Calculated properties

* Al2O3 (amorphous, bare surface), Si atom (in Cl2Si; bonded to 2 Cl, and to 2 O of the surface) of reacted SiCl4 (split into Cl2Si (on O) and 2 × Cl (on Al)), coverage 0.90 per nm²: r²SCAN ΔSCF on r²SCAN+rVV10 geometries (remark: its lab check passed, but had no case like this; one small patch, and a learned potential made the glass; other products may be lower) BE(Si 2p3/2) relative to E_vac of the surface prior to adsorption (single-line experimental calibration) 109.73 eV
* BeSe [F-43m], twin lamella three spacings thick on (111), both faces together, repeated every 54 Å: HSE06 on r²SCAN geometries (remark: not checked against measurements; a shift away from the gap comes only from the repetition) calculated bandgap narrowing -0.028 eV, valence band edge shift with respect to the perfect crystal 0.014 eV, E_CBM − E_CBM(perfect crystal) 0.043 eV
* alpha-quartz SiO2 [P3221], Ge on Si's site next to interstitial O, charge +2, spin 1, about C1 symmetry, nucleus: O with 2 Si at 1.57 to 1.65 Å, 3.32 Å from the atom with the most spin: r²SCAN on HSE06 geometries ¹⁷O quadrupole coupling constant -4.76 MHz, integrated spin magnetization in the atom's Voronoi volume 0.019 electrons
* SiI4(ads) on TaSi2(10-12) with Si termination: optB88-vdW//rev-vdW-DF2 (remark: the same calculation in rev-vdW-DF2 missed its lab check; some starts fell apart, so it may be short-lived) energy of adsorption (negative = exothermic) -0.87 eV, formation energy taking HI(g), SiH4(g) and H2(g) as reference states -3.61 eV
* amorphous 1:1:2 indium-gallium-zinc oxide, O atom (bonded to 2 Ga and 1 Zn; 3.24 Å from the defect) at an O vacancy (charge +2; the missing O was bonded to 2 Ga and 1 Zn; nearest metals Zn at 1.9 Å, Ga at 2.2 Å, Zn at 2.5 Å, Zn at 2.6 Å and Ga at 2.9 Å): r2SCAN (remark: such values missed their lab check; a learned potential made the glass; includes a lasting rearrangement of the glass) C_Q (e²qQ/h) of ¹⁷O -3.05 MHz, quadrupolar asymmetry parameter ηQ 0.24
* SiH2I2(ads) on Mo3Si(110) with Si termination: optB88-vdW//rev-vdW-DF2 (remark: the same calculation in rev-vdW-DF2 missed its lab check on binding energies; some starts fell apart, so it may be short-lived) harmonic free energy of adsorption at 10 Pa and 200 °C -0.42 eV, harmonic free energy of adsorption at 10 Pa and 300 °C -0.14 eV, harmonic free energy of adsorption at 10 Pa and 400 °C 0.13 eV
* conversion of the ring substituent C(CH)(CH3) to C(C)(CH3) in adsorbed cyclo[C(C(CH)(CH3))CCHC(CH3)(O)CHCH] by O*, with formation of OH*, on Ru(10-11): RPBE//rev-vdW-DF2 (remark: not checked against measurements) energy of reaction with all species adsorbed separately 0.55 eV
* CH3CH(CH3)OH(ads) on TiSi2(021) (C49 structure, Si termination, a < c < b): rev-vdW-DF2 (remark: this method missed its lab check) energy of adsorption (negative = exothermic) -0.65 eV, formation energy taking CH4(g), H2O(g) and H2(g) as reference states 1.48 eV
* gas-phase reaction InH2(vinyl) → InH2 + vinyl: a collision-limit estimate on ωB97M(2)//PBE0-D3(BJ) (remark: not checked against measurements) log10 of the upper limit to the high-pressure-limit rate constant (s⁻¹) at 200 °C -16.0, log10 of the upper limit to the high-pressure-limit rate constant (s⁻¹) at 300 °C -10.1, log10 of the upper limit to the high-pressure-limit rate constant (s⁻¹) at 400 °C -5.9
* gaseous dicobalt octacarbonyl (Co2(CO)8), C atom (bonded to O and 2 Co; one of 8 alike), isolated molecule: PBEsol ΔSCF on r²SCAN+rVV10 geometries C 1s core-electron binding energy (CEBE) relative to vacuum after calibration to a single measured line 293.40 eV, ΔBE(C 1s) vs. gas-phase CH4 (reference C bonded to 4 H) 2.56 eV
* SiMe4 adsorbed on Si(100)-(2×1), with one H on each dimer atom, coverage 0.85 per nm², intact: r²SCAN+rVV10 surface distortion energy 0.00 eV, E_def(adsorbate) 0.00 eV, adsorbate-slab interaction energy, excluding deformation energies -0.28 eV, nonlocal dispersion contribution to the adsorption energy -0.23 eV
* 6H-CaAlSi [P6_3/mmc], r2SCAN structure: LAK + Boltzmann transport with a constant mean free path (remark: not checked against measurements) transverse ordinary magnetoresistance Δρ/ρ0 (three-axis mean, B × mean free path = 100 T·nm) 1.6 %, transverse ordinary magnetoresistance Δρ/ρ0 (three-axis mean, B × mean free path = 1000 T·nm) 62 %, orbital LMR at B × MFP = 100 T nm (mean of three axes) 0.37 %, orbital LMR at B × MFP = 1000 T nm (mean of three axes) 8.2 %
* the gas-phase dissociation TiCpBr⁻ → TiCp⁻ + Br: ωB97M-V//ωB97X-D3(BJ) (remark: not checked against measurements; a ground state's spin is unsure) energy of dissociation at 0 K 4.85 eV
* RuAl [Pm-3m], step along [011] on the Al-ended (100) surface, unreconstructed, one layer high, from the vicinal (6 -1 1) surface with terraces 12.6 Å wide, lowest-energy edge termination in PBEsol at midway chemical potentials, whose least coordinated atom is Al with 6 neighbours, stoichiometric: PBEsol (remark: such dipoles came out smaller than the few measured ones) step-induced dipole moment μ per edge repeat (μ > 0 lowers the work function) -0.717 D
* MoCp adsorbed on Mo(111): RPBE//rev-vdW-DF2 (remark: the same calculation in rev-vdW-DF2 missed its lab check) formation energy with Mo(s), CH4(g) and H2(g) as reference states 4.63 eV
* monoclinic zirconium dioxide, F–H defect pair (F_i–H_i), charge -1, spin 1/2, about C1 symmetry, nucleus: Zr with 7 O at 2.06 to 2.23 Å, 3.42 Å from the atom with the most spin: DD-PBE0 on HSE06 geometries (remark: this charge is never the stable one) integrated spin magnetization in the atom's Voronoi volume 0.031 electrons
* the reaction CHCHCHC* → CHCHCC* + H* on Al-terminated Al3Ti(110): harmonic transition-state theory on rev-vdW-DF2 (remark: this method missed its lab check on barriers) base-10 logarithm of the forward reaction rate constant in s⁻¹ at 200 °C 4.5, base-10 logarithm of the forward reaction rate constant in s⁻¹ at 300 °C 6.1, base-10 logarithm of the forward reaction rate constant in s⁻¹ at 400 °C 7.2, log10 kb (s⁻¹ per site, unit coverages) at 300 °C 10.1
* low-density amorphous InGaZnO4 (4.75 g/cm³), O atom (bonded to 2 In and 2 Zn at 2.06 to 2.16 Å), defect-free, quenched sample 8: r2SCAN (remark: such values missed their lab check; a learned potential made the glass; the sign means little, as η is near 1) C_Q (e²qQ/h) of ¹⁷O -3.00 MHz, quadrupolar asymmetry parameter ηQ 0.91
* cation-deficient wurtzite Zn0.67Mg0.33O with 2.08% of cation sites vacant to compensate Hf on 2.08% of cation sites, stress-free, one quasi-random Zn30Mg16HfO48 cell: PBEsol (remark: not checked against measurements) unit-cell parameter a 3.270 Å, unit-cell parameter c 5.108 Å
* monoclinic HfO2 [P21/c], Rh on Hf's site, net spin 1 μB at charge -2 and 0 μB at charge -3, in a metastable form at charge -2: HISS (remark: such values missed their lab check) reorganisation energy λ for q = -2, starting at the q = -3 equilibrium geometry 1.02 eV, Huang–Rhys factor for lattice relaxation after the charge-state change -3 → -2, evaluated in charge state -2 29, effective vibrational energy ħΩ of the charge -2 state along the -2/-3 configuration coordinate 29 meV, reorganisation energy λ for q = -3, starting at the q = -2 equilibrium geometry 0.98 eV, Huang–Rhys factor for lattice relaxation after the charge-state change -2 → -3, evaluated in charge state -3 28, effective vibrational energy ħΩ of the charge -3 state along the -2/-3 configuration coordinate 29 meV
* BHOCH(CH2N(CH3)2)(CH3) on a (111)-oriented Cu surface: rev-vdW-DF2 d_min(B–Cu), adsorbate B to surface Cu 2.08 Å, d_min(H–Cu), adsorbate H to surface Cu 1.71 Å, adsorbate B–H bond length 1.30 Å, adsorbate B–O bond length 1.36 Å, adsorbate O–C bond length 1.44 Å, r_max(C–C), adsorbate-internal bonds 1.54 Å
* antipolar orthorhombic (Pbca) ZrO2 co-doped with 12.5 cat.% In and 12.5 cat.% Nb, stress-free, one quasi-random Zr24In4Nb4O64 cell: r²SCAN+rVV10 (remark: not checked against measurements) pseudocubic lattice parameter, shortest axis 5.016 Å, middle pseudocubic lattice parameter 5.076 Å, length of the longest pseudocubic cell edge 5.244 Å
* bare Au(111), ordered monolayer of the thiol C11H25NS (R-SH → RS* + ½ H2, R = 11-aminoundecyl), 3.92 molecules per nm², 2 per cell: BEEF-vdW on rev-vdW-DF2 geometries (remark: not checked against measurements; without the metal adatoms that real thiolates bind; without the herringbone reconstruction) monolayer formation energy per molecule from the uncoated substrate and the vapor (negative values favorable) -0.82 eV
* [AsO2(OH)]2- (solvent: water), trigonal pyramidal, singlet: ωB97M-V/SMD//B3LYP-D4 with no outer waters lowest arsenic–oxido Wiberg bond order 1.00, WBI_max(As=O) 1.01, Wiberg bond order of the As–hydroxide bond 0.56
* adsorbed Ta(NH2)(HF)F species on the N-terminated (10-11) facet of ε-phase TaN: rev-vdW-DF2 maximum N-H bond length within the adsorbate 1.03 Å
* gas-phase reaction HfCl3(Me-amd) → HfCl2(Me-amd) + Cl, Me-amd: N,N'-dimethylacetamidinato: a collision-limit estimate on r²SCAN-D4//PBE0-D3(BJ) (remark: not checked against measurements) log10 of the upper limit to the high-pressure-limit rate constant (s⁻¹) at 200 °C -38.8, log10 of the upper limit to the high-pressure-limit rate constant (s⁻¹) at 300 °C -29.1, log10 of the upper limit to the high-pressure-limit rate constant (s⁻¹) at 400 °C -22.4
* Nb3Cl7 [Cmce]: RPBE//rev-vdW-DF2 (remark: not checked against measurements) formation energy from the elements -1.20 eV per atom
* AlClI3(a) → AlClI2(a) + I(a) on CoAl(110)-Al/Co: harmonic transition-state theory on r²SCAN+rVV10//rev-vdW-DF2 (remark: the same calculation in rev-vdW-DF2 missed its lab check on barriers; an adsorbate has partly split; the saddle is mainly another motion than the bond's breaking; the slab's lower magnetic state isn't used) log10 kb (s⁻¹ per site, unit coverages) at 300 °C -4.6
* cubic trinickel silicide [Pm-3m], H trapped at a vacancy of Ni: r²SCAN+rVV10 on rescaled r²SCAN geometries (remark: not checked against measurements) common logarithm of the vacancy content per matrix atom that puts half of the H in H–vacancy complexes at 100 °C -7.4, common logarithm of the vacancy content per matrix atom that puts half of the H in H–vacancy complexes at 400 °C -4.5, common logarithm of the vacancy content per matrix atom that puts half of the H in H–vacancy complexes at 800 °C -3.2
* bare TiN(100), bis(ethylcyclopentadienyl)ruthenium adsorbed on a full inhibitor layer of thiophene (bound by thiophene → C4H3S* + ½ H2; 3.9 per nm²), less one molecule per cell,, 1.78 nm² cell: rev-vdW-DF2//r²SCAN+rVV10 (remark: not checked against measurements) molecular E_ads, negative for exothermic adsorption -1.00 eV
* the gas-phase dissociative electron attachment e⁻ + Mo(EtCp)(CO)(NO) → Mo(CO)(NO)⁻ + EtCp: B2GP-PLYP-D3(BJ)//ωB97X-D3(BJ) (remark: not checked against measurements) thermochemical onset at 0 K 3.74 eV
* SiO* dissociation to O* and Si* on Si-terminated IrSi(011) (indexed with b < a < c): harmonic transition-state theory on optB88-vdW//rev-vdW-DF2 (remark: the same calculation in rev-vdW-DF2 missed its lab check on barriers) base-10 logarithm of the forward reaction rate constant in s⁻¹ at 200 °C -5.5, base-10 logarithm of the forward reaction rate constant in s⁻¹ at 300 °C -2.3, base-10 logarithm of the forward reaction rate constant in s⁻¹ at 400 °C 0.0, log10 kb (s⁻¹ per site, unit coverages) at 300 °C 9.6, log10 of the probability of reaction per surface impingement from the gas at 300 °C 0.0